We ran HSE12s on a (110) surface slab of GdPdBi (thickness: approx. 12 Å) and found that its theoretical E$_g$ is 0.00 eV.